Calculated properties

TiSn2O4 (titanium tin oxide) (space group P4_2/mbc, tetragonal); DFT (r2SCAN); net magnetic moment: 0.00 μB per atom